Compound	Symmetry	Case	Theory	Remark	Result
InF3(01-12)	-	ligand transfer F* + Ga(NMe2)3 → NMe2* + GaF(NMe2)2, which hands NMe2 to a top In atom (originally bonded to 6 F), 1.17 nm² cell	rev-vdW-DF2//r2SCAN+rVV10	r2SCAN+rVV10 missed its lab check on barriers; a higher saddle may lie on the way; a lower path may exist; the saddle may be that of another motion	activation energy from the adsorbed state 1.46 eV; TS energy relative to separated reactants -1.29 eV
bixbyite In2O3	#206	Tc dopant on an In site, charge +1, spin 3/2, on the In site with 6 O at a mean 2.18 Å, about S6 symmetry, nucleus: In with 6 O at 2.12 to 2.22 Å, 3.84 Å from the atom with the most spin, mean of 6 alike	HSE	the isotropic part lacks core polarization	isotropic hyperfine coupling constant a_iso for ¹¹⁵In 14.8 MHz; ¹¹⁵In anisotropic HF coupling A_aniso (A∥ = A_iso + 2A_aniso) 0.70 MHz
Pd(111) (clean surface)	-	C atom (in C2H5Ga; bonded to 2 H, C and Ga) of reacted GaEt3 (split into C2H5Ga (on Pd) and 2 × C2H5 (on Pd)), coverage 0.95 per nm²	PBEsol ΔSCF on r2SCAN+rVV10 geometries	not checked against measurements; other products may be lower	core-level C 1s binding-energy shift (relative to C bonded to 2 H, C and Ga in gaseous GaEt3, after adding the adsorbate-free surface's work function) -0.40 eV
Cu_Ni at the CSL interface between NiAl(110) and bcc Ta(110)	-	one solute atom per 0.70 nm², matched at 2:3 surface cells, rotated by 0°, Ta strained by 0.1% and 0.1%	r²SCAN	this method missed its lab check; an idealized interface, with no sites tried inside the Ta; the conductor would break within itself first	free-surface minus interface segregation energy per solute atom (Rice-Wang, negative = embrittling), with the solute on the Ta fracture surface 0.49 eV; ΔW_sep (solute on the Ta fracture surface) 0.11 J/m^2
amorphous form of InGaZnO4	-	O atom (bonded to 1 Ga and 3 Zn; 2.88 Å from the defect) at interstitial H (charge +1; as a hydroxyl; nearest metals Zn at 2.6 Å, In at 2.6 Å, Ga at 2.6 Å, In at 2.7 Å and Zn at 2.8 Å)	r²SCAN	not checked against measurements; a learned potential made the glass; includes a lasting rearrangement of the glass; without the cell's charged background, about 0.2 eV higher per unit of positive charge; with the core hole its sign may differ	initial-state O 1s binding energy relative to the average for oxygen in the defect-free film -0.10 eV; O 1s binding energy shift in the initial-state approximation, relative to the same atom without the defect -0.57 eV
amorphous multicomponent oxide with In, Ga and Zn cations in a mole ratio of 2:1:3	-	Zn atom (bonded to 4 O; 3.72 Å from the defect) at an O vacancy holding one H (charge +1; as H on metal; the missing O was bonded to 2 In and 2 Zn; nearest metals Zn at 2.0 Å, In at 2.1 Å, In at 2.4 Å, Zn at 2.5 Å and Zn at 3.5 Å)	LAK on r2SCAN geometries	such values missed their lab check; a learned potential made the glass	⁶⁷Zn quadrupolar coupling constant C_Q 19.5 MHz
amorphous InGaO_x (In/Ga = 3/1)	-	In atom (bonded to 5 O at 2.12 to 2.27 Å), defect-free, quenched sample 6	r²SCAN	such values missed their lab check, which had only other elements; a learned potential made the glass	¹¹⁵In quadrupolar coupling constant C_Q -111 MHz; EFG tensor asymmetry 0.51
the aqueous cleavage of the Sc-N bond of Sc(OH)F(H2O)-NHSc(OH)2(H2O) (a cluster model of ScN) by H3PO4	-	3 further explicit waters, etchant at 1 mol/L, a path on which the metal first binds the new group	PBE0-D3(BJ)/SMD//B3LYP-D4	this method missed its lab check; the change with temperature is unreliable; the metal has fewer neighbors than in many solids, so may react far more easily than its film; the metal may hold too few waters; ωB97M-V's barriers on metals are below measured ones; forms with a further bridge, which can be much lower, were left out	log10 of the pseudo-first-order Eyring rate constant per bond in s⁻¹ at 80 °C and 1 mol/L etchant 5.3; log10 of the pseudo-first-order Eyring rate constant per bond in s⁻¹ at 160 °C and 1 mol/L etchant 6.6
ZrSi2	Cmcm	Pd migration by the vacancy mechanism, on Zr's site, paired with a vacancy of Zr, axes c < a < b, rich limits set by the pure elements or spontaneous vacancies, ignoring other compounds	RPBE on r2SCAN geometries	the same calculation in r2SCAN missed its lab check; diffusion in real samples may be far faster	Zr-rich activation energy for diffusion via equilibrium vacancies 6.43 eV; Si-rich activation energy for diffusion via equilibrium vacancies 4.77 eV
(Mg, W)-codoped w-GaN with Mg on 6.25% and W on 2.08% of cation sites	-	stress-free, one quasi-random Ga44Mg3WN48 cell, uniform polarization reversal through the layered hexagonal structure	r2SCAN+rVV10	this method missed its lab check; real films switch at far lower fields	homogeneous-switching coercive field from the path's steepest slope, forward 36.2 MV/cm; intrinsic coercive field from max. dE/dP along the path, backward switching 37.4 MV/cm
gaseous Nb(NtBu)	-	name: (tert-butylimido)niobium	G0W0@ωB97X-D3(BJ)//ωB97X-D3(BJ)	not checked against measurements	IE of occupied level 7, numbered from the top with degenerate levels merged 13.6 eV; IE of occupied level 8, numbered from the top with degenerate levels merged 14.9 eV; IE of occupied level 9, numbered from the top with degenerate levels merged 14.9 eV; IE of occupied level 10, numbered from the top with degenerate levels merged 17.1 eV; IE of occupied level 11, numbered from the top with degenerate levels merged 22.0 eV; IE of occupied level 12, numbered from the top with degenerate levels merged 22.1 eV
bare monoclinic HfO2(-111)	-	F atom (bonded to C; one of 2 alike) of intact adsorbed CHF3, coverage 0.76 per nm²	r2SCAN on r2SCAN+rVV10 geometries	-	Bader effective charge of fluorine in the ground state -0.67 e; net Bader charge of the core-ionized fluorine atom, core-hole charge included 0.08 e; core-hole-induced increase in the adsorbate's Bader electron count (overestimates CT) 0.10; difference between the highest and lowest initial-state F 1s shifts of like atoms 0.19 eV
SiHCl3* → SiCl3* + H* on the Si-terminated tetragonal MoSi2(112) surface with 2.4 (CH3)3CN/nm² preadsorbed	-	1.65 nm² cell	harmonic transition-state theory on rev-vdW-DF2	this method missed its lab check on clean surfaces' barriers; the barrier may be too low, as DFT didn't follow the whole path; may be too fast, as any rise to the separated fragments isn't counted	log10 of the forward rate coefficient in s⁻¹ at 200 °C 7.5; log10 of the forward rate coefficient in s⁻¹ at 300 °C 8.4; log10 of the forward rate coefficient in s⁻¹ at 400 °C 9.1; log10(reaction probability per collision from the gas) at 300 °C, site blocking by the layer ignored -4.6
quartz (SiO2)	#154	S dopant on an O site neighboring an O monovacancy, charge +1, spin 1/2, about C1 symmetry, nucleus: Si with 4 O at 1.58 to 1.81 Å, part of the defect, 4.5 Å from the atom with the most spin	r2SCAN on HSE06 geometries	this charge is never the stable one; the isotropic part lacks core polarization	isotropic hyperfine constant a(²⁹Si) -0.03 MHz; anisotropic ²⁹Si hyperfine constant b (A∥ = a + 2b) -0.22 MHz
fragmentation of surface-bound Ir(CH2CHCH2)(CO)3 into surface-bound Ir(CH2CHCH2)(CO)2 and CO on the (111) face of iridium initially covered by 5.6 CO/nm²	-	1.61 nm² cell	harmonic transition-state theory on RPBE//rev-vdW-DF2	a bond is so stretched that an adsorbate may be little more than its pieces; a ligand is bound by another atom than usual; an adsorbed state may be short-lived; the barrier may be far too high, as the path may not begin at the reactant's lowest pose; may be too fast, as any rise to the separated fragments isn't counted	log10 of the forward rate coefficient in s⁻¹ at 200 °C 1.8; log10 of the forward rate coefficient in s⁻¹ at 300 °C 3.7; log10 of the forward rate coefficient in s⁻¹ at 400 °C 5.1
single Ta adatom at a close-packed step of Pt(100)	-	-	transition-state theory on RPBE with r2SCAN+rVV10's prefactor	the same calculation in r2SCAN+rVV10 missed its lab check on barriers; the adatom is metastable, as it's lower once it enters or rearranges the surface	hop frequency per pathway for crossing the descending step at 25 °C 6.3e-25 s⁻¹; hop frequency per pathway for crossing the descending step at 100 °C 1.5e-17 s⁻¹; hop frequency per pathway for crossing the descending step at 250 °C 3.8e-09 s⁻¹; hop frequency per pathway for crossing the descending step at 400 °C 0.00017 s⁻¹
Si	-	Sn at a substitutional site neighboring a C interstitial defect, net spin 1 μB at charge +1 and 0 μB at charge 0	HISS	such values missed their lab check	Franck–Condon energy EFC in final charge state +1, from the ground-state geometry of initial charge state 0 0.13 eV; Huang–Rhys factor in charge state +1, starting from the geometry of charge state 0 4.1; effective harmonic phonon energy of the q = +1 potential energy curve in the +1/0 configuration coordinate diagram 33 meV; Franck–Condon energy EFC in final charge state 0, from the ground-state geometry of initial charge state +1 0.14 eV; Huang–Rhys factor in charge state 0, starting from the geometry of charge state +1 4.1; effective harmonic phonon energy of the q = 0 potential energy curve in the +1/0 configuration coordinate diagram 34 meV
rutile GeO2	P42/mnm	Ga on Ge's site, charge 0, spin 1/2, about Cs symmetry, nucleus: O with 2 Ge at 1.84 to 1.86 Å and 1 Ga at 1.95 Å, 2.75 Å from the atom with the most spin, mean of 2 alike	HSE	-	spin-up minus spin-down p occupation in the atom's PAW sphere 0.019 electrons
B diffusion along the Σ11 (113)[1-10] symmetric tilt grain boundary in bcc Mo	-	-	RPBE	the same calculation in r2SCAN missed its lab check	energy of substitutional B relative to the lowest-energy B configuration there 1.35 eV; relative stability of the B interstitial (energy above the lowest-energy B state there) 0.00 eV
amorphous In-Ga-Zn oxide (In:Ga:Zn = 3:1:1)	-	O atom (of a hydroxyl; neighbours Ga at 1.88 Å (which has 4 O), Ga at 2.02 Å (5 O); H at 0.975 Å; 0.97 Å from the defect) at interstitial H (charge -1; as a hydroxyl; nearest metals Ga at 2.4 Å, Ga at 2.4 Å, In at 3.0 Å, In at 3.0 Å and Zn at 3.3 Å)	HSE06 ΔSCF on r2SCAN geometries	a learned potential made the glass; metals trap two of the electrons, and in HSE06 such forms are almost never as stable as charge +1; includes a lasting rearrangement of the glass; without the cell's charged background, about 0.2 eV higher per unit of positive charge	O 1s core-level binding energy shift relative to the O average in the defect-free film 1.17 eV
Si30B8O72 glass (a borosilicate with cation ratio B:Si = 4:15)	-	one N2 molecule, at one cell's bottleneck, in a ring of 9 Si, 1 B and 10 O atoms, centred 1.98 Å from the nearest atom of the undisturbed glass, closest contact N to B 2.50 Å	PBE0-D3(BJ) on r2SCAN+rVV10 geometries	not checked against measurements; the glass is a bond-switching model	bottleneck energy of the easiest permeation path through the glass, relative to the permeant in vacuum 0.76 eV; diffusion barrier (highest point on the lowest-barrier path through the glass, relative to the lowest-energy site) 1.08 eV
polar orthorhombic (Pca21) ZrO2 with Sr on 3.12% of the cation sites, compensating vacancies on 1.56% of the O sites and uncompensated vacancies on 1.56% of the O sites	-	stress-free, one quasi-random Zr31SrO62 cell, single domain, axis 1 the long one and 3 along the polarization as counted from fluorite	r2SCAN+rVV10	not checked against measurements	C44 82 GPa; C55 81 GPa; C66 110 GPa
α-Al2O3	-	La dopant on an Al site neighboring a Zr dopant on an Al site, charge -1, spin 1, about C1 symmetry, nucleus: Zr with 6 O at 2.08 to 2.24 Å, part of the defect and with the most spin	r2SCAN on HSE06 geometries	not checked against measurements	⁹¹Zr nuclear quadrupole coupling constant (NQCC) -37.7 MHz
the reaction Al(CH3)3F* + WF5* → Al(CH3)2F* + W(CH3)F5* on W(110)	-	-	harmonic transition-state theory on r2SCAN+rVV10//rev-vdW-DF2	the same calculation in rev-vdW-DF2 missed its lab check on barriers; a pose with a barely broken bond is lower; a lower path, on which other bonds change too, may exist; the path's real top is probably higher; a lower minimum lies just before the saddle; only an estimate, as no saddle converged; further bonds break past the saddle	log10 of the forward rate constant in s⁻¹ at 200 °C, per site at unit coverages 5.2; log10 of the forward rate constant in s⁻¹ at 300 °C, per site at unit coverages 6.6; log10 of the forward rate constant in s⁻¹ at 400 °C, per site at unit coverages 7.5
GaN	-	Li dopant on a Ga site neighboring a Sc dopant on a Ga site, charge -2, Cs symmetry, local vibrational mode: the 7th highest of 9, in a phonon gap	r²SCAN	-	fraction of the mode's kinetic energy localized on the defect's Li atom 0.26; fractional contribution to the mode's kinetic energy from the larger contributor of 2 nitrogen atoms 2.01 Å from the defect's lithium 0.17; mode kinetic energy fraction on N at 2.03 Å from the defect's Li 0.10; fractional contribution to the mode kinetic energy from a Sc atom in the neighbourhood of the defect 0.08; proportion of the vibrational mode's kinetic energy carried by an N neighbour 2.01 Å away from the Li of the defect (lesser share of 2 such neighbours) 0.07; mode kinetic energy fraction on N at 2.05 Å from the defect's Li 0.02
amorphous GaZnO_x (Ga/Zn = 1/2)	-	Ga atom (bonded to 4 O; 3.80 Å from the defect) at an O vacancy holding two H (charge 0; as two H on metals; the missing O was bonded to 1 Ga and 3 Zn; nearest metals Zn at 2.0 Å, Ga at 2.2 Å, Zn at 2.3 Å, Zn at 2.3 Å and Ga at 3.3 Å)	r²SCAN	such values missed their lab check; a learned potential made the glass	⁷¹Ga C_Q -15.0 MHz; EFG tensor asymmetry 0.55
amorphous multicomponent oxide with In, Ga and Zn cations in a mole ratio of 10:1:1	-	O atom (bonded to 3 In and 1 Zn; 2.92 Å from the defect) at an O vacancy holding one H (charge -1; as H on metal; the missing O was bonded to 3 In and 1 Zn; nearest metals In at 2.1 Å, In at 2.1 Å, Zn at 2.2 Å, In at 2.6 Å and Zn at 3.7 Å)	r²SCAN	not checked against measurements; a learned potential made the glass; it may ionize in a larger cell; metals trap two of the electrons, and in HSE06 such forms are almost never as stable as charge +1; without the cell's charged background, about 0.2 eV higher per unit of positive charge; with the core hole its sign may differ	initial-state O 1s binding energy relative to the average for oxygen in the defect-free film 0.15 eV; O 1s binding energy shift in the initial-state approximation, relative to the same atom without the defect -0.05 eV
bare Ru(0001)	-	C atom (bonded to H and 2 C, and to Ru of the surface; one of 4 alike) of intact adsorbed NiCp2, coverage 0.99 per nm²	RPBE ΔSCF on r2SCAN+rVV10 geometries	its lab check passed, but had no case like this; partly dissociated, with a bond stretched by over 18%	EB(C 1s) (EF = 0, calibrated to one experimental line) 283.91 eV
NbSi2	P6222	Mn on Nb's site	optB86b-vdW on r2SCAN geometries	-	μ(Mn) 1.25 Bohr magnetons
H interstitial near the Ge(110) interface with GeO2	-	4.8 Å into the amorphous GeO2 from interface 2, bonded to 1 O at charge +1, bonded to 1 O at charge -1	TASK	one site in one model; shallow levels aren't counted; its depth differs with its charge	q for all EF within the Ge band gap 1 e
the gas-phase dissociation AsH2(hmds)⁺ → AsH2 + hmds⁺ (rearranged)	-	hmds: bis(trimethylsilyl)amido	ωB97M-V//ωB97X-D3(BJ)	not checked against measurements	dissociation energy at 0 K 0.68 eV
zinc-blende GaAs	F-43m	Ga on As's site next to a vacancy of As, charge +1, atom: As with 4 Ga at 2.41 to 2.50 Å, 4.6 Å from the defect	HSE06 ΔSCF on r2SCAN geometries	such values missed their lab check; one k-point can split like atoms by about 0.3 eV	As 3d XPS chemical shift relative to the defect-free host 0.34 eV